Relaxed structures from a DFT study of interstitial H near the interface of Al2O3 on Si(001)

They can include metastable forms and reference structures, such as a clean host or a free molecule. Learned potentials proposed many of the starting structures, and made any amorphous part.

A periodic cell (Al108H9O186Si208, charge +1), relaxed in HSE06:
511
Lattice="10.8885 10.8885 0 -10.8885 10.8885 0 0.0498 0.3116 31.9149" pbc="T T T"
O 1.42 4.231 0.063
O -6.875 7.067 0.141
O 4.019 7.089 0.116
O 1.428 15.122 0.081
Si 0.223 5.298 0.539
Si -5.781 5.909 0.545
Si 5.09 5.918 0.534
Si -4.892 10.429 0.499
Si 5.993 10.434 0.511
Si -2.524 13.462 0.536
Si 0.256 16.207 0.543
Si -2.529 2.597 0.561
Si -0.223 0.458 0.712
Si 2.539 3.188 0.714
Si 3.027 8.247 0.72
Si -3.163 8.772 0.655
Si 7.717 8.776 0.674
Si -0.193 11.347 0.68
Si 2.547 14.066 0.721
Si -7.87 8.209 0.755
Si -4.097 6.981 1.847
Si 1.371 6.961 1.815
Si 6.778 6.979 1.85
Si -4.023 12.229 1.838
Si 6.869 12.228 1.847
Si -1.351 15.08 1.842
Si -1.338 4.179 1.888
Si -1.401 9.713 1.884
Si 9.474 9.708 1.915
Si 1.379 17.833 1.878
Si 1.413 1.554 1.979
Si 4.09 4.343 1.986
Si -6.6 9.679 1.988
Si 4.295 9.673 2.003
Si 1.415 12.442 1.983
Si 4.103 15.22 1.989
Si -2.698 5.602 3.178
Si 0.026 8.323 3.178
Si -8.059 11.044 3.243
Si 2.834 11.043 3.246
Si -5.379 13.731 3.151
Si 5.514 13.724 3.165
Si -2.7 16.492 3.165
Si 0.022 19.215 3.205
Si -0.012 2.865 3.336
Si 2.697 5.663 3.319
Si -0.011 13.773 3.31
Si 2.719 16.528 3.346
Si -5.365 8.274 3.371
Si 5.525 8.274 3.385
Si -2.688 11.035 3.351
Si 8.192 11.038 3.374
Si -4.04 15.108 4.543
Si -4.039 4.221 4.553
Si 1.373 4.253 4.649
Si -1.338 6.968 4.565
Si -9.474 9.681 4.569
Si 1.41 9.677 4.557
Si -6.738 12.431 4.598
Si 4.149 12.427 4.606
Si -1.346 17.849 4.573
Si -1.332 1.51 4.701
Si -6.784 6.966 4.689
Si 4.093 6.963 4.683
Si -4.019 9.65 4.701
Si 6.867 9.645 4.717
Si -1.334 12.411 4.677
Si 1.369 15.134 4.657
Si 0.068 0.133 5.977
Si -2.704 2.902 5.995
Si 2.765 2.88 5.968
Si -5.397 5.566 5.961
Si 0.013 5.623 5.978
Si 5.488 5.566 5.952
Si -8.144 8.342 5.996
Si -2.652 8.293 6.013
Si 2.739 8.344 5.991
Si 8.237 8.289 6.024
Si 0.066 11.029 5.959
Si -5.405 11.054 5.991
Si 5.481 11.053 6.001
Si -2.704 13.79 5.985
Si 2.763 13.762 5.975
Si 0.013 16.51 5.982
Si 1.413 1.506 7.337
Si 4.13 4.231 7.324
Si -1.332 4.255 7.346
Si -4.041 6.929 7.339
Si 6.841 6.925 7.34
Si 1.391 6.972 7.344
Si -6.776 9.694 7.348
Si -1.287 9.68 7.334
Si 9.604 9.672 7.346
Si 1.408 12.39 7.336
Si -1.335 15.14 7.345
Si 4.127 15.12 7.327
Si 1.392 17.86 7.348
Si 4.106 9.69 7.35
Si -4.045 12.415 7.353
Si 6.843 12.414 7.36
Si 0.034 2.87 8.689
Si -2.68 5.6 8.72
Si 2.777 5.597 8.681
Si -5.404 8.313 8.688
Si 0.05 8.336 8.71
Si 5.481 8.311 8.689
Si -8.133 11.037 8.715
Si -2.654 11.042 8.688
Si 2.751 11.035 8.717
Si 8.234 11.041 8.693
Si -5.414 13.778 8.7
Si 0.032 13.756 8.688
Si 5.472 13.779 8.703
Si -2.683 16.485 8.72
Si 2.776 16.485 8.685
Si 0.053 19.22 8.719
Si 1.407 4.236 10.029
Si -4.017 9.673 10.036
Si 6.869 9.67 10.036
Si -6.766 12.405 10.039
Si 4.119 12.404 10.039
Si 1.404 15.122 10.03
Si -1.315 1.512 10.085
Si -4.042 4.235 10.066
Si -6.752 6.947 10.064
Si 4.135 6.944 10.065
Si -1.321 6.991 10.052
Si -9.491 9.682 10.095
Si 1.393 9.68 10.094
Si -1.317 12.399 10.085
Si -4.042 15.121 10.066
Si -1.323 17.875 10.055
Si -2.71 2.864 11.436
Si 2.747 2.854 11.389
Si -5.352 5.617 11.44
Si 0.049 5.621 11.366
Si -8.123 8.299 11.42
Si -2.674 8.328 11.442
Si 2.763 8.298 11.419
Si 8.212 8.326 11.441
Si -5.362 11.07 11.363
Si 5.524 11.069 11.362
Si 2.745 13.742 11.39
Si -2.71 13.752 11.437
Si -5.353 16.504 11.441
Si 0.047 16.506 11.368
Si 0.032 0.146 11.476
Si 0.03 11.034 11.476
Si -1.344 4.297 12.699
Si -6.7 9.69 12.668
Si 4.187 9.689 12.668
Si -6.725 15.072 12.693
Si 4.162 15.073 12.69
Si -1.346 15.184 12.701
Si 1.407 1.524 12.811
Si 1.385 6.938 12.78
Si 9.524 9.688 12.848
Si -4.055 12.379 12.832
Si 1.405 12.411 12.812
Si 6.832 12.379 12.829
Si 1.384 17.827 12.779
Si -3.983 6.969 12.851
Si -1.363 9.688 12.851
Si -3.984 17.856 12.851
Si 2.826 5.523 14.008
Si 2.825 16.413 14.007
Si -0.047 2.948 14.054
Si -5.359 8.425 14.101
Si 5.527 8.424 14.101
Si -8.024 10.995 14.057
Si 2.863 10.993 14.058
Si -0.048 13.835 14.056
Si -2.604 5.575 14.222
Si -0.007 8.28 14.164
Si -5.433 13.761 14.166
Si 5.453 13.76 14.162
Si -2.606 16.463 14.223
Si -0.009 19.169 14.161
Si -2.735 11.043 14.272
Si 8.152 11.043 14.27
Si -6.732 6.97 15.259
Si 4.158 6.968 15.262
Si 1.444 4.193 15.358
Si -9.441 9.671 15.354
Si 1.45 9.668 15.359
Si 1.443 15.082 15.357
Si -1.388 1.66 15.514
Si 4.105 12.37 15.549
Si -1.388 12.548 15.517
Si -4.046 15.09 15.529
Si 6.842 15.089 15.522
Si -6.783 12.369 15.55
Si -1.284 6.944 15.681
Si -4.114 9.689 15.707
Si 6.772 9.689 15.705
Si -1.286 17.834 15.678
Si 0.47 0.606 16.392
Si 0.472 11.493 16.393
Si -5.185 5.906 16.638
Si 5.703 5.907 16.645
Si 2.679 8.131 16.618
Si -8.729 13.176 16.556
Si 2.159 13.177 16.556
Si 2.677 19.024 16.612
Si 0.524 5.804 16.76
Si 0.522 16.696 16.757
Si -2.91 8.107 17.022
Si -2.928 13.62 17.042
Si 7.958 13.62 17.036
Si -2.911 18.997 17.02
Si -5.284 11.326 17.082
Si 5.602 11.327 17.08
O 1.572 17.908 17.147
O 1.574 7.017 17.153
O -4.033 6.917 17.278
O -4.035 17.809 17.284
O -3.915 12.276 17.503
O 6.972 12.275 17.499
H 0.162 0.317 17.823
H 4.927 5.35 17.77
O -7.303 8.718 17.798
O 3.592 8.707 17.804
H 0.164 11.205 17.824
H 4.93 16.237 17.764
O 2.181 2.358 18.22
O 0.443 5.043 18.211
O 2.177 13.247 18.219
O 0.44 15.936 18.208
O -2.371 8.757 18.393
O 8.519 8.762 18.387
O -2.607 3.346 18.468
O -2.603 14.231 18.476
O -5.68 11.267 18.719
O 5.207 11.269 18.718
Al 1.078 3.624 19.245
Al 1.066 14.514 19.242
O -9.403 10.034 19.29
O 1.486 10.033 19.293
Al -9.273 11.742 19.278
Al 1.609 11.742 19.276
Al -3.858 11.78 19.4
Al 7.031 11.782 19.395
Al -7.162 8.268 19.452
Al 3.727 8.264 19.461
O 2.513 4.667 19.6
O -5.464 7.609 19.614
O 5.423 7.6 19.64
O -2.102 11.495 19.605
O 8.787 11.498 19.6
O 2.502 15.554 19.603
O 0.353 2.052 19.689
O 0.347 12.941 19.685
Al 1.165 6.043 19.752
O -5.46 15.581 19.839
O 5.414 15.583 19.831
Al 1.161 16.932 19.752
O -2.973 5.612 19.856
Al -2.242 9.637 19.93
Al 8.648 9.636 19.924
O -2.963 16.494 19.872
Al -4.635 6.151 20.039
O 2.243 7.474 20.007
O 2.244 18.363 20
Al -3.259 3.775 20.136
O -0.198 7.197 20.095
Al -3.253 14.66 20.145
Al -4.622 17.036 20.066
O -0.197 18.089 20.101
O -3.98 10.171 20.317
O 6.914 10.172 20.312
O -4.301 13.179 20.32
O 6.581 13.182 20.31
Al 0.852 19.666 20.35
Al 0.854 8.776 20.356
Al -6.434 11.1 20.398
Al 4.448 11.109 20.397
O -7.978 11.943 20.489
O 2.902 11.947 20.49
Al -1.053 1.602 20.623
Al 3.914 4.422 20.582
O 0.3 4.666 20.583
Al -1.052 12.486 20.628
Al 3.905 15.308 20.581
O 0.283 15.559 20.577
Al -1.775 6.637 20.691
O -6.601 9.408 20.686
O 4.288 9.415 20.683
Al -1.765 17.516 20.708
O -0.724 9.615 20.814
O -0.726 20.508 20.811
Al -4.863 8.72 20.962
Al 6.021 8.734 20.959
O -2.816 8.108 21.081
O -2.816 18.99 21.081
O -1.82 3.133 21.152
O -1.816 14.016 21.166
O -6.743 13.92 21.638
O 4.136 13.917 21.638
O -4.772 6.603 21.79
O 6.129 6.581 21.817
O -5.665 11.62 21.921
O 5.231 11.618 21.917
O -0.28 0.923 22.044
O 3.418 5.486 22.017
O -0.272 11.809 22.041
O 3.412 16.377 22.013
Al -0.462 4.447 22.135
O 1.378 9.195 22.118
Al -8.046 12.77 22.056
Al 2.819 12.777 22.054
Al -5.028 13.382 22.066
Al 5.858 13.382 22.057
O -3.949 14.931 22.07
O 6.934 14.937 22.052
Al -0.453 15.313 22.14
O 1.372 20.086 22.109
O -1.806 5.697 22.221
O -1.794 16.58 22.242
O 1.552 3.082 22.396
O 1.537 13.984 22.391
Al -0.238 10.028 22.518
Al -0.243 20.916 22.514
O -4.677 9.132 22.733
O 6.217 9.13 22.729
Al 4.66 17.35 22.749
Al 4.666 6.452 22.767
Al -2.676 8.44 22.881
Al 8.199 8.433 22.88
Al -4.229 10.924 22.906
Al 6.668 10.925 22.903
O -3.526 12.55 22.92
O 7.372 12.55 22.903
Al -2.559 3.115 22.957
Al 2.175 4.629 22.971
Al -2.559 13.997 22.974
Al 2.18 15.517 22.977
Al -3.661 5.573 23.086
O 0.722 5.593 23.054
Al -3.66 16.454 23.107
O 0.723 16.472 23.06
O -0.89 8.302 23.187
O -0.898 19.186 23.181
O -6.903 7.964 23.254
O 3.994 7.955 23.264
O -2.551 10.208 23.263
O 8.337 10.199 23.277
O -8.694 11.741 23.318
O 2.18 11.755 23.324
O -0.812 3.171 23.423
Al -8.466 8.75 23.396
Al 2.435 8.754 23.408
O -0.813 14.045 23.441
Al 0.443 1.818 23.479
Al 0.436 12.685 23.503
Al 0.024 6.986 23.941
Al 0.013 17.865 23.927
O -3.228 7.146 23.951
O -5.595 13.612 23.983
O 5.307 13.614 23.968
O -5.398 16.45 24.014
O 5.492 16.459 23.987
O -3.226 18.034 23.971
O -0.144 10.819 24.245
O -0.135 21.69 24.244
O -2.922 4.351 24.297
Al -5.9 9.159 24.271
Al 4.988 9.166 24.278
O -2.915 15.236 24.318
O 2.986 4.138 24.44
O 3.001 15.025 24.441
O -5.186 10.817 24.489
O 5.735 10.816 24.492
O 1.475 7.826 24.573
O 1.466 18.705 24.558
O 3.203 9.734 24.733
Al -6.142 15.083 24.713
Al 4.768 15.088 24.698
O -7.715 9.7 24.77
Al 9.147 10.45 24.84
Al -1.756 10.474 24.838
Al -8.752 11.332 25.068
Al 2.153 11.317 25.079
Al -5.812 12.304 25.097
Al 5.094 12.304 25.082
O 1.046 2.048 25.274
O 1.061 12.934 25.29
O -0.621 6.155 25.354
O -0.609 17.043 25.364
Al -2.011 5.073 25.578
Al -3.479 7.68 25.634
O -5.165 8.291 25.645
Al -2 15.952 25.598
Al 7.413 7.674 25.655
O 5.728 8.294 25.658
O -2.328 9.039 25.706
O 8.601 9.016 25.736
O -7.446 12.449 25.69
O 3.463 12.444 25.675
Al 2.325 3.144 25.844
Al 2.357 14.012 25.837
Al 2.064 19.361 26.137
Al 2.013 8.438 26.19
O 8.562 11.443 26.22
O -2.351 11.476 26.195
O -3.153 6.109 26.439
O -9.46 10.247 26.43
O 1.446 10.22 26.442
O -6.409 15.206 26.494
O 4.533 15.226 26.477
O -3.142 16.988 26.461
O 1.845 4.881 26.588
O -5.022 12.882 26.587
O 5.892 12.886 26.564
O 1.888 15.771 26.609
O 3.491 18.324 26.744
O -1.021 4.234 26.804
O 3.48 7.421 26.763
O -0.991 15.119 26.818
Al 0.279 5.746 26.917
Al 0.319 16.622 26.89
Al 3.389 5.687 27.063
Al 3.456 16.593 27.055
O 0.814 7.515 27.181
Al -3.529 12.261 27.196
Al 7.367 12.253 27.196
O 0.843 18.439 27.165
Al -5.673 8.116 27.419
Al 5.186 8.105 27.423
Al -2.657 9.763 27.358
Al 8.221 9.768 27.363
O -3.638 8.297 27.686
O 7.265 8.292 27.695
Al -10.499 10.923 27.684
Al 0.421 10.869 27.749
O -8.168 13.739 27.729
Al -6.172 13.735 27.693
O 2.788 13.761 27.705
Al 4.759 13.751 27.68
O -0.945 9.735 27.944
Al -1.216 3.015 28.004
Al -1.203 13.882 28.008
O -0.926 20.641 27.994
Al -3.259 6.596 28.162
O -3.832 10.893 28.237
O 7.066 10.889 28.242
O 7.971 13.54 28.18
O -2.911 13.553 28.176
Al -3.282 17.478 28.181
O -0.267 1.553 28.324
O -5.224 6.538 28.252
O 5.667 6.536 28.274
O -0.268 12.421 28.345
Al -0.287 19.03 28.343
O -6.201 9.421 28.382
O 4.703 9.421 28.388
O -1.439 6.898 28.529
Al -0.238 8.147 28.467
O -1.452 17.798 28.548
O 0.507 5.212 28.682
O 0.535 16.159 28.666
Al 1.9 4.173 28.827
O 3.319 5.25 28.839
O -6.487 12.22 28.791
O 4.456 12.244 28.789
Al 1.929 15.098 28.761
O 3.345 16.171 28.83
O -9.15 10.881 28.944
O 1.811 10.966 28.935
Al -8.215 12.395 28.945
Al 2.729 12.445 28.946
O -5.279 14.659 28.956
O 5.624 14.668 28.959
Al -5.431 10.744 29.13
Al 5.463 10.748 29.139
O -2.916 5.235 29.288
O -2.897 16.126 29.315
Al 4.996 5.391 29.42
Al 5.022 16.289 29.418
Al -3.597 14.539 29.529
Al 7.303 14.534 29.539
Al -1.07 5.43 29.626
Al -1.038 16.313 29.615
O -0.998 3.524 29.696
O -0.949 14.438 29.693
O 1.666 13.625 29.84
O 1.633 2.669 29.882
O 0.567 8.623 29.862
O 0.431 19.395 29.944
Al -0.057 2.097 30.197
Al 0.001 12.986 30.175
Al -9.549 9.965 30.407
Al 1.415 9.963 30.376
H 0.271 18.629 30.553
O -5.204 10.905 30.848
O 5.71 10.909 30.855
O -10.546 11.3 31.045
O 0.428 11.355 31.039
O -5.374 16.445 31.036
O 5.525 16.456 31.038
O -3.346 14.042 31.14
O -0.409 17.076 31.098
O -0.595 6.023 31.176
H -2.694 8.705 31.188
H 8.208 8.713 31.209
O 7.537 14.063 31.164
O -8.382 9.466 31.486
O 2.614 9.61 31.509
H -7.503 13.755 31.543
H 3.383 13.75 31.542
O -1.101 2.005 31.891
O -1.094 12.89 31.879
